{"formula": "BaSrPb4", "sg": "P2/m", "case": "1 + 1 superlattice", "xc": "PBEsol", "average volume per atom [A^3/atom]": 35.1}
{"formula": "monoclinic BiBa2SbO6", "case": "1:1 superlattice", "xc": "SCAN", "calculated electronic band gap [eV]": 2.15}
{"formula": "InVO4", "sg": "I41/a", "xc": "vdW-DF-cx", "remark": "doubtful: it includes the strain energy of another functional's geometry", "formation energy from the elements [eV atom⁻¹]": -2.20}
{"formula": "Co2FeMnGe2", "sg": "P2_1/c, monoclinic", "case": "2:2 superlattice", "xc": "PBEsol", "average volume per atom [A^3/atom]": 12.0}
{"formula": "NbTaY2O8", "sg": "P2/c, monoclinic", "case": "2:2 superlattice", "xc": "PBEsol", "optical reflectivity at a wavelength of 589 nm [%]": 16.29, "refractive index at 589 nm": 2.354, "extinction coefficient κ (λ = 589 nm)": 0.000, "refractive index at 193 nm": 2.621, "extinction coefficient κ (λ = 193 nm)": 0.944}
{"formula": "AuAlSn", "sg": "Pmmn", "case": "2 + 2 superlattice", "xc": "r²SCAN", "density of electronic states g(E) within roughly 0.4 eV on either side of the Fermi level [states/eV per atom]": 0.297}
{"formula": "YLaN2", "sg": "P4/nmm, tetragonal", "case": "2:2 superlattice", "xc": "PET-OMat-S (machine-learned potential)", "average volume per atom [A^3/atom]": 16.9}
{"formula": "CuNiSrSi", "sg": "P6_3mc, hexagonal", "xc": "r²SCAN", "formation energy from the elements [eV atom⁻¹]": -0.41}
{"formula": "scheelite hafnium germanate", "xc": "TASK", "remark": "doubtful", "directionally averaged hole effective mass (harmonic mean) [mₑ]": 1.513}
{"formula": "NiRh2ScB", "sg": "P4/mmm, tetragonal", "xc": "r²SCAN", "unit cell dimension a [Å]": 4.103, "cell length c [Å]": 3.864, "ρ_calc [g/cm^3]": 8.177, "mean nearest-neighbour (NN) spacing [Å]": 2.157, "average distance from B to its 6 nearest neighbors [Å]": 2.012}
{"formula": "SnY2Ge", "sg": "Amm2, orthorhombic", "case": "1:1 superlattice", "xc": "LDA", "density of electronic states g(E) within roughly 0.4 eV on either side of the Fermi level [states/eV per atom]": 0.543}
{"formula": "Mo2Fe3Co2Ni3", "sg": "Pm", "case": "1 + 1 superlattice", "xc": "r²SCAN", "remark": "doubtful", "calculated electronic band gap [eV]": 0.00}